Crystal; Space group; Theory; Result
Al5As3Se3; Pmm2, #25; HSE06 hybrid DFT; "unit cell dimension a 3.953 Å; unit-cell parameter b 11.85 Å; lattice parameter c 5.675 Å; crystallographic density D_x 3.726 g/cm^3; ⟨d_NN⟩ 2.403 Å; mean As–neighbor distance (4 nearest neighbors) 2.454 Å"
ZrSnPtS4Se2; Cm, #8; rev-vdW-DF2; "modulus of rigidity (Hill average) 14.96 GPa; isotropic Young's modulus in the Voigt–Reuss–Hill (VRH) scheme 39.04 GPa; highest Γ-point phonon frequency of the simulation cell 368.2 cm⁻¹; ν (Hill average) 0.305"